## SnO (Pmn2$_{1}$), -1.2% (010) biaxial strain
SCAN results
calculated min. direct gap: 2.280 eV
expt.: unstrained SnO (P4/nmm): smallest direct gap = 2.5 eV

## HfZrGe$_{2}$O$_{8}$ (Pmmm)
PBE results
calculated min. direct gap: 0.955 eV

## GeSi$_{3}$ (Cmcm), +3% uniaxial strain parallel to [001]
HSE06@PBE results
calculated min. direct gap: 0.845 eV

## SnSi$_{5}$Ge$_{6}$ (Cm)
PBE0@PBE results
calculated min. direct gap: 1.439 eV